[PET-OMAD-S (machine-learned potential)] ZnAlAsS (space group R3m): Voigt–Reuss–Hill shear modulus = 34.70 GPa, polycrystalline Young's modulus (Hill) = 89.34 GPa, C11 = 123.1 GPa, C12 = 46.33 GPa, C13 = 39.22 GPa, C33 = 134.0 GPa